First-principles data

Calculations on a (1 1 0)-oriented surface of yttrium hexaboride (Pm-3m, cubic) (slab thickness = 5.8 Å) with r2SCAN+SOC (remark: doubtful: it includes the strain energy of another functional's geometry) yield a γ_surf of 2.88 J m-2. With HSE12s, we obtain for a (1 0 0)-oriented surface of Ga₂BaGe₂ (I4/mmm, tetragonal) (slab thickness = 4.5 Å) (remark: doubtful: it includes the strain energy of another functional's geometry) a γ_surf of 0.62 J m-2. Calculations on a (0 0 1)-oriented surface of Sn₂In₂Mg₅ (C2/m, monoclinic) (slab thickness = 6.2 Å) with DFT-r2SCAN yield a γ_surf of 0.61 J m-2. With rev-vdW-DF2, we obtain for a (11-20)-oriented surface of AlCdSbS (R3m, rhombohedral) (slab thickness = 10.6 Å) (remark: doubtful: it includes the strain energy of another functional's geometry) a γ_surf of 0.53 J m-2. Calculations on a (1 0 0)-oriented surface of rubidium trichlorostannate (P2₁/m, monoclinic) (slab thickness = 11.0 Å) with DFT-r2SCAN yield a γ_surf of 0.13 J m-2. With DFT-PBEsol, we obtain for a (1 1 1)-oriented surface of Rh₃Nb (Pm-3m, cubic) (slab thickness = 11.1 Å) a γ_surf of 2.69 J m-2. With CHGNet 0.3.0 (machine-learned potential), we obtain for a (1 1 0)-oriented surface of Fe₅Ta₄Sc (P4/mmm, tetragonal) (slab thickness = 8.6 Å) a γ_surf of 1.18 J m-2. Calculations on a (1 0 0)-oriented surface of AgLuTe₂ (P-42₁m, tetragonal) (slab thickness = 13.7 Å) with DFT-PBEsol yield a γ_surf of 0.52 J m-2. With DFT-r2SCAN, we obtain for a (11-20)-oriented surface of BiTiSe₂ (P-6m2, hexagonal) (slab thickness = 3.5 Å) a γ_surf of 0.60 J m-2. With DFT-HSE06, we obtain for a (1 1 0)-oriented surface of RuMoHf₂ (P4/mmm, tetragonal) (slab thickness = 11.4 Å) (remark: doubtful: it includes the strain energy of another functional's geometry) a γ_surf of 2.54 J m-2. With PET-OMat-S (machine-learned potential), we obtain for a (1 1 0)-oriented surface of FeHfScMg (P4mm, tetragonal) (slab thickness = 8.6 Å) a γ_surf of 1.18 J m-2. Calculations on a (0 1 0)-oriented surface of ZnHgBeTe₃ (Imm2, orthorhombic) (slab thickness = 4.3 Å) with DFT (LDA) (remark: doubtful: it includes the strain energy of another functional's geometry) yield a γ_surf of 0.40 J m-2.